* CaRhSn2, (001) film, about 15 Å thick, with Ga for the outermost Sn: SCAN+rVV10 density of states N(E) averaged over approximately E$_{F}$ ± 0.2 eV 0.385 states/eV per atom
* Ca$_{2}$SnO$_{4}$ (calcium orthostannate) (Pbam), Pb$_{Sn}$ defect, 1/4 substitution: r2SCAN+rVV10 ΔE$_{sub}$ 2.7 eV